{"formula": "Si", "case": "hafnium interstitial, charge +1, spin 3/2, about Td symmetry, nucleus: Si with 4 Si at 2.36 Å, 8.06 Å from the atom with the most spin, mean of 24 alike", "xc": "DD-PBE0 on HSE06 geometries", "remark": "the isotropic part lacks core polarization", "A_iso(²⁹Si) [MHz]": -2.68, "anisotropic HF interaction constant b for ²⁹Si (defined by A∥ = a + 2b) [MHz]": -0.07}